First-principles data

Calculations on ordered PbS0.2Se0.4Te0.4 [I4mm] with rev-vdW-DF2 yield a ΔEf of -0.49 eV per atom.
With r2SCAN+SOC, we obtain for YAgAu2 [I4/mmm] (remark: doubtful: it includes the strain energy of another functional's geometry) a ΔEf of -0.65 eV per atom.
Calculations on MgYAl4 [P-3m1] with DFT (r2SCAN) yield a ΔEf of -0.30 eV per atom.
With DFT-LDA, we obtain for ZrSi2C3 [Imm2] a ΔEf of -0.02 eV per atom.
Calculations on IrAl2 [Immm] with MACE-MPA-0 (machine-learned potential) yield a ΔEf of -0.74 eV per atom.
With DFT (r2SCAN), we obtain for thortveitite (Sc2Si2O7) a ΔEf of -3.48 eV per atom.
With DFT-LDA, we obtain for Mo2RuNi [Cmmm] (remark: doubtful: it includes the strain energy of another functional's geometry) a ΔEf of 0.04 eV per atom.
Calculations on SrZnInGa2 [Imm2] with hybrid DFT (HSE06) yield a ΔEf of -0.39 eV per atom.
With r2SCAN+rVV10, we obtain for ordered Cd0.5Mg0.5Se0.25Te0.75 [P3m1] a ΔEf of -0.84 eV per atom.
Calculations on ordered Cs0.5Rb0.5BrF [I4mm] with DFT (r2SCAN) yield a ΔEf of -2.02 eV per atom.
Calculations on MgYCu3Ag [R3m] with PET-OMAD-S (machine-learned potential) yield a ΔEf of -0.21 eV per atom.
With AM05, we obtain for ordered Pb2HgSe1.5Te1.5 [Cm] (remark: doubtful: it includes the strain energy of another functional's geometry) a ΔEf of -0.28 eV per atom.
Calculations on BeHg4Se5 [I-4] with N12 yield a ΔEf of -0.25 eV per atom.
Calculations on Na2HgSiSeTe3 [Cm] with DFT (r2SCAN) yield a ΔEf of -0.57 eV per atom.
With hybrid DFT (HSE06), we obtain for Co4HfZrGe4 [Cmmm] a ΔEf of -0.30 eV per atom.
Calculations on RhPt2Zn [I-4m2] with DFT (PBEsol) yield a ΔEf of -0.23 eV per atom.
Calculations on LuTi2Al3Ga [Fmm2] with DFT-LDA (remark: doubtful: it includes the strain energy of another functional's geometry) yield a ΔEf of -0.46 eV per atom.
Calculations on CrCoGe [P63/mmc] with DFT (r2SCAN) yield a ΔEf of -0.05 eV per atom.
Calculations on TaWNb4 [Cmmm] with hybrid DFT (HSE06) yield a ΔEf of 0.00 eV per atom.
Calculations on Au3SnSb2 [I4/mmm] with DFT (PBEsol) yield a ΔEf of -0.10 eV per atom.
With r2SCAN+D3(BJ), we obtain for ordered Cd0.2Hg0.4Zn0.4S [R3m] a ΔEf of -0.65 eV per atom.
Calculations on TaPdS2 [R-3m] with AM05 yield a ΔEf of -0.69 eV per atom.
Calculations on ordered MgS0.8Te0.2 [I-4m2] with DFT (PBEsol) yield a ΔEf of -1.28 eV per atom.
Calculations on OsRu3Se8 [R-3] with DFT (r2SCAN) yield a ΔEf of -0.46 eV per atom.